Compound  System  Theory  Remark  Result
bare (100) face of TiN  reaction MeSH → SMe* + H* (by S-H scission, on the surface's metal atoms; MeSH = methanethiol), cell footprint 1.16 nm²  r2SCAN+rVV10  this method missed its lab check on barriers; a structure isn't fully relaxed  activation barrier relative to the adsorbed state 0.58 eV; ΔETS (vs. separated reactants) -0.22 eV
amorphous In-Ga-Zn oxide (In:Ga:Zn = 1:3:2)  O atom (neighbours Ga at 1.82 Å (which has 3 O), Zn at 2.01 Å (5 O), In at 2.18 Å (6 O), Zn at 2.47 Å (5 O); 2.62 Å from the defect) at an O vacancy holding two H (charge +1; as one H on metal and a hydroxyl; the missing O was bonded to 2 Ga and 2 Zn; nearest metals Zn at 1.7 Å, Ga at 1.9 Å, Ga at 2.3 Å, Zn at 2.5 Å and Ga at 3.4 Å)  LAK on r2SCAN geometries  not checked against measurements; a learned potential made the glass; it may ionize in a larger cell; this form is never the stable one in HSE06  ¹⁷O a_iso -61.0 MHz; principal ¹⁷O HFCC (smallest in magnitude) -51.8 MHz; intermediate-magnitude ¹⁷O A-tensor principal component -52.0 MHz; ¹⁷O hyperfine principal value (largest in magnitude) -79.3 MHz
amorphous InGaZnO4 with a low mass density of 4.75 g cm⁻³  O atom (bonded to 2 In and 2 Zn; 3.23 Å from the defect) at an O vacancy (charge 0; the missing O was bonded to 3 In and 1 Ga; nearest metals In at 2.0 Å, Ga at 2.0 Å, In at 2.2 Å, In at 2.5 Å and Zn at 3.5 Å)  r²SCAN  such values missed their lab check; a learned potential made the glass; the sign means little, as η is near 1  ¹⁷O quadrupolar coupling constant C_Q -1.94 MHz; EFG asymmetry parameter η 0.93
otherwise hydrogen-terminated Si(110) surface  band of the antisymmetric deformation of SiH3 bonded to Si (2 modes per cell) at the reacting site after the step SiH3Cl(g) → SiH3* + Cl* (at two bonded surface atoms (bare Si and bare Si)), cell covering 1.3 square nanometres  r2SCAN+rVV10  not checked against measurements; this method's intensities are noisy on Si and Ge, and weak ones by twofold or more; the product may have lower forms  infrared intensity I⊥ (per cell, field perpendicular to the surface plane) 2.1 km/mol
Al3O3N glass  reaction Al-N + H2O → Al-OH + H-N of one molecule with one Al-N bond, at one 1.88 Å bond picked for a low product, with the attacked Al bonded to 4 O and 1 N, and the leaving N to 4 Al at angles of 89°, 109° and 110° to the bond  PBE0-D3(BJ) on r2SCAN+rVV10 geometries  the same calculation in r2SCAN+rVV10 missed its lab check on reaction energies; a learned potential made the glass; other bonds change too; the search is unsure in glasses with a metal; the molecule splits at another bond first; the attacked bond doesn't fully break  net reaction energy E_rxn (reference: molecule in vacuum and empty glass matrix, negative values favorable) -1.19 eV
CF3CHO_ads on rhodium (211)  -  RPBE//rev-vdW-DF2  the same calculation in rev-vdW-DF2 missed its lab check on binding energies  harmonic free energy of adsorption at 10 Pa and 200 °C 0.63 eV; harmonic free energy of adsorption at 10 Pa and 300 °C 0.91 eV; harmonic free energy of adsorption at 10 Pa and 400 °C 1.18 eV
interstitial oxygen in the asymmetric Σ75 52.2° grain boundary (3 -4 0)/(2 -11 10) of body-centred cubic tungsten  MLFF-screened site, rank 3 out of 117 counting from the most stable, areal solute concentration 0.66 atoms/nm²  LAK + Landauer transport  the same calculation in r2SCAN missed its lab check on pure metals' clean boundaries  solute-induced increase in specific grain boundary resistance -0.052 fΩ m²; areal resistance 1.95 fΩ m²; mean probability of electron backscattering into the (3 -4 0) grain for incidence from that grain 58.2 %; mean probability of electron backscattering into the (2 -11 10) grain for incidence from that grain 57.9 %; Landauer conductance divided by cross-sectional area 0.2972 ×10¹⁵ S/m²
a-InGaZnO (In:Ga:Zn = 2:1:1)  O atom (bonded to 1 In and 2 Ga; 2.87 Å from the defect) at interstitial H (charge +1; as a hydroxyl; nearest metals In at 2.6 Å, In at 2.8 Å, In at 2.8 Å, In at 3.0 Å and Ga at 3.1 Å)  r²SCAN  not checked against measurements; a learned potential made the glass; without the cell's charged background, about 0.2 eV higher per unit of positive charge; with the core hole its sign may differ  initial-state chemical shift of the O 1s binding energy from its mean in the defect-free film 0.19 eV; ΔEB(O 1s, initial state) with respect to the same site in the defect-free cell 0.00 eV
amorphous InGaO_x (In/Ga = 2/1)  O atom (bonded to 1 In and 2 Ga; to 2 In and 2 Ga without the defect; 3.18 Å from the defect) at interstitial H (charge +1; as a hydroxyl; nearest metals In at 2.5 Å, In at 2.6 Å, Ga at 2.6 Å, In at 2.6 Å and In at 2.7 Å)  r²SCAN  not checked against measurements; a learned potential made the glass; without the cell's charged background, about 0.2 eV higher per unit of positive charge; with the core hole its sign may differ  initial-state chemical shift of the O 1s binding energy from its mean in the defect-free film 0.49 eV; ΔEB(O 1s, initial state) with respect to the same site in the defect-free cell 0.09 eV
V_O near an interface of HfO2/SiO2/Si(001)  lower Si(001)/a-SiO2 interface (interface 4), 2.2 Å into the a-SiO2, site bonded to 2 Si  HSE06  one site in one model; one charge is only metastable; a nearby site is lower; a lower state of another sort isn't counted; this method missed its lab check  +2/+1 trap level above the silicon valence band edge -0.67 eV; CTL (+2/+1) depth below the Si CBM 1.80 eV; (+2/+1) charge transition level above the VBM of amorphous HfO2 2.54 eV; (+2/+1) charge transition level below the CBM of amorphous HfO2 3.01 eV; (+2/+1) charge transition level above the VBM of amorphous SiO2 3.13 eV; (+2/+1) charge transition level below the CBM of amorphous SiO2 4.34 eV
Ni(C6H5O2)(H2O)4⁺ (aq)  octahedral, triplet, ligand bound by 1 phenolic O and 1 phenolic OH, protonated at coordinated phenolic O; ligand, in any protonation state: catecholate  ωB97M-V/SMD//B3LYP-D4 with no outer waters  -  IAO partial charge of Ni 1.39 e; intrinsic atomic orbital charge on the catecholate ligand -0.76 e; average IAO charge per water ligand 0.09 e; charge of the most positive hydrogen atom in the intrinsic atomic orbital basis 0.437 e; atomic spin population of nickel 1.77
pristine Co(0001)  O atom (bonded to H and C, and to Co of the surface) of intact adsorbed EtOH, adsorbate coverage of 1.19 per nm²  PBEsol ΔSCF on r2SCAN+rVV10 geometries  not checked against measurements  core-level O 1s binding-energy shift (relative to O bonded to H and C in gaseous EtOH, after adding the adsorbate-free surface's work function) -0.65 eV